formula & space group & system & functional & isomer shift against CaSnO3 or SnO2 (Sn) [mm/s] & quadrupole splitting (Sn) [mm/s] & field gradient Vzz (Sn) [×10²¹ V/m²] & field gradient's asymmetry (Sn) \\
\hline
Mg$_{3}$Rh$_{2}$IrSn$_{3}$ & No. 189 & recoil-free γ-ray resonance absorption by tin-119 & r2SCAN & 1.69 & -1.01 & 11.5 & 0.58 \\